Simulation summary

| crystal | symmetry | method | result |
|---|---|---|---|
| BeInAlSe4 | I-4, tetragonal | PET-OMAD-S (machine-learned potential) | shear modulus (Hill average) 25.43 GPa; Young's modulus (Hill average) 63.91 GPa; elastic constant C11 65.65 GPa; elastic constant C12 30.03 GPa; elastic constant C13 34.80 GPa; elastic constant C33 63.14 GPa |
| Pd5AgSe | P4/mmm, tetragonal | PBEsol | shear modulus (Hill average) 48.73 GPa; Young's modulus (Hill average) 133.0 GPa; elastic constant C11 208.6 GPa; elastic constant C12 148.0 GPa; elastic constant C13 136.7 GPa; elastic constant C33 214.7 GPa |
| Pt3Ag5 | R-3m | EAM (force field) | shear modulus (Hill average) 52.04 GPa; Young's modulus (Hill average) 141.8 GPa; elastic constant C11 277.1 GPa; elastic constant C12 148.3 GPa; elastic constant C13 121.3 GPa; elastic constant C33 224.3 GPa |
| Sc2Al3AgSe8 | Imm2, orthorhombic | PET-MAD-S 1.6 (machine-learned potential) | shear modulus (Hill average) 21.40 GPa; Young's modulus (Hill average) 57.91 GPa; highest zone-centre vibration of the computed cell 346.7 cm⁻¹; energy of mixing from Sc5AgSe8 and Al5AgSe8 in the F-43m structure 16.31 meV/atom; Poisson's ratio (Hill average) 0.353; longitudinal speed of sound in a polycrystal 4.498 km/s |
| CsSbTe2 | R3m | PET-MAD-S 1.6 (machine-learned potential) | shear modulus (Hill average) 12.37 GPa; Young's modulus (Hill average) 31.75 GPa; elastic constant C11 35.77 GPa; elastic constant C12 15.96 GPa; elastic constant C13 17.69 GPa; elastic constant C33 48.13 GPa |
| SrGeSSe | P4/mmm | WC | shear modulus (Hill average) 31.16 GPa; Young's modulus (Hill average) 79.14 GPa; elastic constant C11 97.09 GPa; elastic constant C12 49.84 GPa; elastic constant C13 17.54 GPa |
| NaAlTe2 | P-3m1, trigonal | PET-OMat-S (machine-learned potential) | shear modulus (Hill average) 21.06 GPa; Young's modulus (Hill average) 53.73 GPa; elastic constant C11 73.20 GPa; elastic constant C12 26.39 GPa; elastic constant C13 20.59 GPa; elastic constant C33 77.90 GPa |
| Sr3Al2O6 | I4/mmm | PET-MAD-S 1.6+D3(BJ) (machine-learned potential) | shear modulus (Hill average) 78.01 GPa; Young's modulus (Hill average) 195.2 GPa; elastic constant C11 208.3 GPa; elastic constant C12 139.2 GPa; elastic constant C13 61.32 GPa; elastic constant C33 239.4 GPa |
| Ta2NiAl3 | P63/mmc, hexagonal | PET-OMat-S (machine-learned potential) | shear modulus (Hill average) 117.2 GPa; Young's modulus (Hill average) 285.4 GPa; elastic constant C11 317.2 GPa; elastic constant C12 74.23 GPa; elastic constant C13 99.27 GPa; elastic constant C33 338.5 GPa |
| Cd3HgSTe3 | R3m, rhombohedral | PBEsol | shear modulus (Hill average) 14.23 GPa; Young's modulus (Hill average) 38.57 GPa; elastic constant C11 66.75 GPa; elastic constant C12 34.17 GPa; elastic constant C13 30.86 GPa; elastic constant C33 73.23 GPa |
| Fe6SnPb5 | Imm2 | SevenNet-l3i5 (machine-learned potential) | shear modulus (Hill average) 33.80 GPa; Young's modulus (Hill average) 89.60 GPa; highest zone-centre vibration of the computed cell 208.5 cm⁻¹; energy of mixing from FeSn and FePb in the P6/mmm structure -10.22 meV/atom; Poisson's ratio (Hill average) 0.325; longitudinal speed of sound in a polycrystal 3.547 km/s |
| TiAuGa2 | P4/mmm, tetragonal | MACE-MPA-0 (machine-learned potential) | shear modulus (Hill average) 49.84 GPa; Young's modulus (Hill average) 131.0 GPa; elastic constant C11 166.3 GPa; elastic constant C12 82.73 GPa; elastic constant C13 92.69 GPa; elastic constant C33 192.5 GPa |
| Sc3As2Se | Immm | PET-OMAD-S (machine-learned potential) | shear modulus (Hill average) 53.78 GPa; Young's modulus (Hill average) 133.5 GPa; Poisson's ratio (Hill average) 0.242; longitudinal speed of sound in a polycrystal 5.567 km/s; transverse speed of sound in a polycrystal 3.250 km/s; elastic Debye temperature 396.9 K |
| BaSrAl4O8 | P-31m, trigonal | MACE-MPA-0 (machine-learned potential) | shear modulus (Hill average) 47.61 GPa; Young's modulus (Hill average) 122.2 GPa; elastic constant C11 178.9 GPa; elastic constant C12 81.96 GPa; elastic constant C13 45.97 GPa; elastic constant C33 149.5 GPa |
| KMgBiBr6 | P312, trigonal | PBEsol | shear modulus (Hill average) 5.47 GPa; Young's modulus (Hill average) 14.42 GPa; elastic constant C11 29.65 GPa; elastic constant C12 16.03 GPa; elastic constant C13 9.28 GPa |
| Hf2PtS4Se2 | P3m1 | PET-OMat-S+D3(BJ) (machine-learned potential) | shear modulus (Hill average) 29.66 GPa; Young's modulus (Hill average) 72.57 GPa; elastic constant C11 141.8 GPa; elastic constant C12 32.95 GPa; elastic constant C13 16.41 GPa; elastic constant C33 44.31 GPa |
| CdZn4S4Se | I-4m2 | SevenNet-0 (machine-learned potential) | shear modulus (Hill average) 24.89 GPa; Young's modulus (Hill average) 66.16 GPa; elastic constant C11 104.2 GPa; elastic constant C12 34.54 GPa; elastic constant C13 54.38 GPa; elastic constant C33 86.79 GPa |
| N2Se3O2 | C2/c, monoclinic | r²SCAN+D3(BJ) | shear modulus (Hill average) 7.17 GPa; Young's modulus (Hill average) 18.77 GPa; Poisson's ratio (Hill average) 0.309 |
| Sc2Zr2Au | I4/mmm, tetragonal | MACE-MPA-0 (machine-learned potential) | shear modulus (Hill average) 31.29 GPa; Young's modulus (Hill average) 82.28 GPa; elastic constant C11 123.0 GPa; elastic constant C12 37.40 GPa; elastic constant C13 63.63 GPa; elastic constant C33 91.49 GPa |
| La3Y3Li3Mg2Al | Imm2, orthorhombic | MACE-MPA-0 (machine-learned potential) | shear modulus (Hill average) 20.62 GPa; Young's modulus (Hill average) 50.94 GPa; Poisson's ratio (Hill average) 0.235; longitudinal speed of sound in a polycrystal 3.914 km/s; transverse speed of sound in a polycrystal 2.304 km/s; elastic Debye temperature 251.0 K |
| NaGaVO4 | I-4, tetragonal | MACE-MPA-0 (machine-learned potential) | shear modulus (Hill average) 18.17 GPa; Young's modulus (Hill average) 47.84 GPa; elastic constant C11 66.50 GPa; elastic constant C12 29.24 GPa; elastic constant C13 36.23 GPa; elastic constant C33 54.69 GPa |
| Sr3PCl3 | Pm-3m, cubic | PET-OMAD-S (machine-learned potential) | shear modulus (Hill average) 22.60 GPa; Young's modulus (Hill average) 55.90 GPa; elastic constant C11 89.23 GPa; elastic constant C12 8.41 GPa; elastic constant C44 15.00 GPa; Poisson's ratio (Hill average) 0.236 |
| CuAgBi2O4 | C2/m, monoclinic | PBEsol | shear modulus (Hill average) 19.38 GPa; Young's modulus (Hill average) 52.79 GPa; highest zone-centre vibration of the computed cell 641.3 cm⁻¹; energy of mixing from CuBiO2 and AgBiO2 in the C2/m structure -4.468 meV/atom; Poisson's ratio (Hill average) 0.362; longitudinal speed of sound in a polycrystal 3.368 km/s |
| Li7O2Cl3 | I4/mmm, tetragonal | PBEsol | shear modulus (Hill average) 32.92 GPa; Young's modulus (Hill average) 80.60 GPa; elastic constant C11 92.24 GPa; elastic constant C12 25.11 GPa; elastic constant C13 29.62 GPa |